Calculated properties

* orthorhombic HfTeH2 in Pmn2_1, no. 31: MACE-MPA-0 (machine-learned potential) E_f -0.6 eV per atom
* rhombohedral CaGeTe2 in R-3m, no. 166, at a pressure of 2 GPa: PBEsol (remark: without LO-TO splitting) maximum zone-center phonon frequency (no LO-TO splitting) 207 cm^-1